Calculated properties

[AM05] RbB₂NbO₆ (R3̄, no. 148) (remark: doubtful): m_e* = 0.99 m0
[DFT (r2SCAN)] Cs₃ScF₆ (I4/m, no. 87): m_e* = 0.48 m0
[DFT-PBEsol] Lu₂Ge₂O₇ (C2/m, no. 12): m_e* = 0.40 m0
[BEEF-vdW] KH₂I (Pmmn, no. 59) (remark: doubtful: it relaxed to a cell whose proportions differ from the given one's by over 8%): m_e* = 0.48 m0